Calculated properties

| crystal | space group | system | method | remark | result |
|---|---|---|---|---|---|
| underdense amorphous InGaZnO₄ of density 5.53 g/cm³ | - | Ga atom (bonded to 4 O; 3.91 Å from the defect) at interstitial H (charge +1; as a hydroxyl; nearest metals In at 2.6 Å, In at 2.6 Å, Ga at 2.8 Å, Zn at 3.1 Å and In at 3.1 Å) | r²SCAN | not checked against measurements; a learned potential made the glass; includes a lasting rearrangement of the glass; without the cell's charged background, about 0.2 eV higher per unit of positive charge; with the core hole its sign may differ | initial-state contribution to the Ga 1s binding energy shift from the average over Ga atoms in the defect-free film 0.19 eV; Ga 1s BE shift (initial state only, same atom, defective minus pristine) -0.06 eV |
| unimolecular decomposition of SbFBr₂(g) to SbFBr(g) and Br(g) | - | - | r²SCAN-D4//ωB97X-D3(BJ) | not checked against measurements | dissociation energy at 0 K 2.95 eV |
| loss of one H atom from adsorbed CH₄ to the W(110) surface, leaving CH₃* and H* | - | - | RPBE//rev-vdW-DF2 | not checked against measurements | ΔE of reaction with adsorbates at infinite separation -0.42 eV |
| BH adsorbed on Cu(111) | - | 0.9 nm² of surface per periodic cell | rev-vdW-DF2 | lies above a mixture of thinner and denser layers in rev-vdW-DF2 | Φ at 4.4 adsorbates per nm² 5.38 eV; q_Bader per adsorbate (average, 4.4 nm⁻²) -0.13 e; Φ at 8.9 adsorbates per nm² 5.52 eV; q_Bader per adsorbate (average, 8.9 nm⁻²) -0.12 e; Φ at 13.3 adsorbates per nm² 5.23 eV; q_Bader per adsorbate (average, 13.3 nm⁻²) -0.10 e |
| capacitor stack at 0 V (film: wurtzite AlN (0001), both electrodes: Ru (0001)) | - | 6 cation planes thick, hcp Ru strained to fit the film, abrupt single-domain model | LDA on r²SCAN+rVV10 geometries | the same calculation in r2SCAN+rVV10 missed its lab check; the film is so thin that its interfaces distort its middle; sensitive to the k-mesh; includes any change in the interface's bonding | change in electron Schottky barrier height on polarization reversal (P away from minus toward the electrode) -0.17 eV |
| CuAu-I Ga₀.₅Al₀.₅As | - | substitutional Ru impurity at the Ga site, alloy with ordered site occupancies, growth conditions best suited to forming the defect, μ_Ru − μ_Ru(elemental) = -0.6 eV, μ_Ga − μ_Ga(elemental) = -0.53 eV | r²SCAN with HSE06 band edges | the defect may not keep this charge in a larger cell; not checked against measurements | ΔEf(q = -3) with the Fermi energy at the VBM 8.30 eV |
| sapphire (alumina) | - | substitutional As impurity at the O site | G0W0 from r²SCAN + r²SCAN relaxation energies | an unsure finite-size correction; the host's gap may be too narrow; not converged with the cell's size; not checked against measurements | transition level ε(5+/3+) measured from the VBM 3.21 eV; transition level ε(3+/+) measured from the VBM 4.10 eV |
| gaseous AlH3(NH3) | - | name: amminetrihydridoaluminium | binary-encounter-Bethe (BEB) theory on Hartree-Fock orbitals with an ωB97M-V threshold | not checked against measurements | total electron-impact ionization cross section Q_ion(12 eV) 0.820 Å²; total electron-impact ionization cross section Q_ion(15 eV) 2.11 Å²; total electron-impact ionization cross section Q_ion(20 eV) 3.92 Å²; total electron-impact ionization cross section Q_ion(30 eV) 6.26 Å²; total electron-impact ionization cross section Q_ion(50 eV) 7.67 Å²; total electron-impact ionization cross section Q_ion(70 eV) 7.70 Å² |
| rs-GaN with 8.33 cation% Zn and 8.33 cation% Si | - | fully relaxed, single Ga₄₀Zn₄Si₄N₄₈ SQS | LDA | not checked against measurements | unit-cell parameter a 4.167 Å |
| C54 titanium disilicide | - | complex formed by a substitutional Ga impurity at the Ti site and a Ti vacancy, ground-state configuration along the migration path | RPBE | not checked against measurements | Ω_rel 0.3 Å3 |
| [MoO₃(O₂)]2- + H₂O₂ = [MoO₂(O₂)₂]2- + H₂O (aqueous) | - | ligand, in any protonation state: peroxide | ωB97M-V/C-PCM//B3LYP-D4 with no outer waters | not checked against measurements, and ωB97M-V/SMD's mean absolute error on binding constants is 8.1 log units | log K at 25 °C 5.4 |
| zinc blende GaN with Mg on 12.5% of the cation sites and compensating vacancies on 4.17% of the N sites | - | stress-free, one quasi-random Ga42Mg6N46 cell | HSE06 on r²SCAN+rVV10 geometries | not checked against measurements | energy above the wurtzite phase 35.1 meV per formula unit |
| Σ59 (553)[1-10] symmetric tilt grain boundary in CsCl-type NiAl | - | - | r²SCAN | not checked against measurements | GB energy 1.108 J m-2; interfacial excess volume per unit area 0.37 Å |
| 4H-silicon carbide | - | interstitial P atom, 4H, q = +3, n_def = 1×10²⁰ cm⁻³, without phonon-carrier scattering, isotropic average | PBEsol (partly with r²SCAN force constants) + T-matrix and Boltzmann transport | the same calculation in r2SCAN missed its lab check on dopants that give free carriers; the defect's scattering is probably a little low; from a small supercell, whose images affect the defect strongly; the force constants are rough | κ_lat(200 K) 429 W/(m·K); κ_lat(400 K) 166 W/(m·K); κ_lat(600 K) 108 W/(m·K) |
| (0001)-oriented wurtzite-phase ZnO, surface-hydroxylated to 5.6 bridging OH groups/nm² | - | N atom (in C6H18N3Sn; bonded to 2 C and Sn, and to Zn of the surface; one of 2 alike) of the adsorbed product of the step O-H* + Sn(NMe2)4 → O-Sn(NMe2)3* + HNMe2, coverage = 0.92/nm2 | HSE06 ΔSCF on r²SCAN+rVV10 geometries | not checked against measurements; the slab has an unscreened polarization field; the product may have lower forms | N 1s binding energy shift with respect to N bound to 2 C and one Sn in gas-phase TDMASn -2.30 eV |
| the gas-phase dissociative electron attachment e⁻ + IrCp(CO)(PF3) → Ir(CO)(PF3) + Cp⁻ | - | - | PBE0-D3(BJ)//ωB97X-D3(BJ) | not checked against measurements | thermochemical threshold at 0 K 2.59 eV |
| pristine Ru(0001) slab | - | band of the symmetric Ru-N stretch of N bonded to two C and two Ru (mixed with the motion of the slab's own bonds; one mode per cell) at the reacting site before the step NMe2* + H* → HNMe2 (earlier: HNMe2 dissociates at a bond to H), cell covering 1.0 square nanometres | r²SCAN+rVV10 | not checked against measurements | integrated IR absorption intensity per cell, polarised along the surface normal 1.7 km/mol |
| Ga vacancy near the interface of Al2O3 on GaN(0001) | - | 4.2 Å into GaN from interface 2, N-face GaN (0001̄) / Al₂O₃, 4-fold N coordination | TASK | one site in one model; shallow levels aren't counted; the defect moves or rebonds away from this site; includes a wider rearrangement of the stack | stable charge state q at EF = EV (GaN) 3 e; equilibrium charge state with EF at the conduction band edge of GaN -3 e |
| gaseous POCl | - | name: chlorooxophosphorus | ωB97M-V//ωB97X-D3(BJ) | - | multiplicity of the most stable spin state 1 |
| RuAl | Pm-3m | free-standing 0.78 nm thick (111) film, 9 atomic layers, both faces Al-terminated, with 6.5 Cl atoms/nm² adsorbed in an ordered layer on the top face | RPBE on rescaled r²SCAN geometries | - | N(EF) per atom of the conductor 0.576 states/(eV atom) |
| loss of one H atom from adsorbed CH₃CH₂CHC to the Rh(211) surface, leaving CH₃CHCHC* and H* | - | - | r²SCAN+rVV10//rev-vdW-DF2 | the same calculation in rev-vdW-DF2 missed its lab check; the slab's lower magnetic state isn't used | forward activation barrier from the adsorbed reactant 0.14 eV |
| Si vacancy near the SiO₂/Si(001) interface (model 3) | - | 3.3 Å into the Si from interface 2, Si coordination 4 | r²SCAN | one site in one model; a nearby site is lower; a lower state of another sort isn't counted; the defect moves or rebonds away from this site; includes a wider rearrangement of the stack; the same calculation in HSE06 missed its lab check | U_eff (q = -1) -0.47 eV |
| TiN(111) surface with a full O monolayer at bulk-continuation N sites, one in three O present as O-H | - | reaction O-H* + HfCpCl3 → O-HfCl3* + CpH (HfCpCl3 = trichloro(cyclopentadienyl)hafnium), cell footprint 0.93 nm² | rev-vdW-DF2//r²SCAN+rVV10 | r2SCAN+rVV10 missed its lab check on barriers | activation energy from the adsorbed state 1.02 eV; TS energy relative to separated reactants 0.21 eV |
| a-SiN:H with 20 at.% H (Si₄₄N₆₂H₂₆ model) | - | one CH4 molecule, static, min.-energy site, 1 cell, d(center–nearest atom) = 2.09 Å in pristine glass, min. contact d(H···H) = 1.94 Å | r²SCAN+rVV10 | the glass is a bond-switching model | highest harmonic normal-mode frequency of the gas species with the glass network fixed 3170 cm-1; 2nd highest harmonic frequency of the guest (host atoms fixed) 3150 cm-1; 3rd largest harmonic wavenumber of the guest species with the host immobilized 3140 cm-1; 4th highest harmonic vibrational wavenumber of the guest in the rigid glass 3010 cm-1; 5th highest harmonic vibrational wavenumber of the guest in the rigid glass 1550 cm-1; 6th highest harmonic vibrational wavenumber of the guest in the rigid glass 1540 cm-1 |